Computed values

Task: estimate the r2SCAN meta-GGA result for In3Sb2Te (P63/mmc) (constrained to the Sc3Sb2Te lattice).
Answer: computed VBM–CBM gap 0.0 eV

Q: What does r2SCAN0 give for BaAl2HfO6 (P4/mmm)?
A: The computed VBM–CBM gap is 4.5 eV.